First-principles data

r²SCAN gives Y at the Al position in Al3Ru2 in I4/mmm (energetically preferred site among the inequivalent ones) a q_Bader(Y) of 1.49 e, an Y magnetic moment of 0 μ_B, a relaxation volume of 13.3 Å^3, a d_min(Y-Ru) of 2.75 Å and a d_min(Y-Al) of 2.87 Å.
r²SCAN predicts that Ge on Y's site next to interstitial H in cubic Y2O3 in Ia-3 (charge +2, on the Y site with 6 O at 2.25 to 2.33 Å) has a Bader partial charge q on one yttrium atom lying 2.6 Å from the defect center of 2.22 e, a Bader partial charge q on one oxygen atom lying 3.5 Å from the defect center of -1.46 e, a 2-atom average QTAIM charge for the lower-valued of 2 kinds of O site 3.8 Å from the defect centre of -1.44 e, a Bader charge of one O atom 3.8 Å from the defect center (higher value of the 2 types at that distance) of -1.40 e, a Bader partial charge q on one oxygen atom lying 3.9 Å from the defect center of -1.46 e and a Bader partial charge q on one yttrium atom lying 4.2 Å from the defect center of 2.20 e.
r²SCAN gives Y at a substitutional site in Cu in Fm-3m a q_Bader(Y) of 1.53 e, an Y magnetic moment of 0 μ_B, a relaxation volume of 16.8 Å^3 and a d_min(Y-Cu) of 2.68 Å.